Simulation summary

According to r²SCAN, manganese(II) iodate (Mn(IO3)2) (P21, No. 4) has a total magnetic moment per atom of 0.00 Bohr magnetons per atom.

At the r²SCAN level, Ti2AlB2 (P-6m2, No. 187) shows a total magnetic moment per atom of 0.00 Bohr magnetons per atom.

At the r²SCAN level, Heusler Ni2ZrGa (Fm-3m, No. 225) shows a total magnetic moment per atom of 0.00 Bohr magnetons per atom.

According to HSE06, Hf3GeO7 (R3m, No. 160) has a total magnetic moment per atom of 0.00 Bohr magnetons per atom.

According to r²SCAN, NiSiN2 (I212121) has a total magnetic moment per atom of 0.00 Bohr magnetons per atom.

At the r2SCAN+rVV10 level, Eu3PI3 (R-3c, No. 167) shows a total magnetic moment per atom of 3.00 Bohr magnetons per atom.

At the r²SCAN level, magnesium perchlorate (Mg(ClO4)2) (C2/m, No. 12) shows a total magnetic moment per atom of 0.00 Bohr magnetons per atom.

According to r²SCAN, Li2Mn2O3 (I-4m2, No. 119) has a total magnetic moment per atom of 0.00 Bohr magnetons per atom.

According to r2SCAN+rVV10, CdPdCl6 (R3, No. 146) has a total magnetic moment per atom of 0.00 Bohr magnetons per atom.

At the r²SCAN level, FePd2 (P-3m1, No. 164) shows a total magnetic moment per atom of 1.27 Bohr magnetons per atom.

At the GGA-PBE level, silver thioarsenite (Ag3AsS3) (R3c, No. 161) shows a total magnetic moment per atom of 0.00 Bohr magnetons per atom.

At the r²SCAN level, Th3Pt4Sb4 (I-42m, No. 121) shows a total magnetic moment per atom of 0.00 Bohr magnetons per atom.